crystal & symmetry & case & method & result \\
\hline
Ba3 O4 Y1 & C2/m & - & r²SCAN & D_calc 6.25 g/cm^3; decomposition energy (negative if stable) 72 meV/atom; atomisation energy per atom 5.58 eV per atom; D(E_F) 0.23 per eV per atom \\
B3 Fe1 Mn1 & Cmcm & - & the study of a magnetic slab (r2SCAN) & m_surf − m_bulk for the most magnetic element 0.30 μB \\
Cs2Ag2ZrTe4 & C222 & (010) surface & r2SCAN+rVV10 & IP 2.60 eV \\
PtSi64 & R-3m & - & r²SCAN & average volume per atom 20.1 A^3/atom \\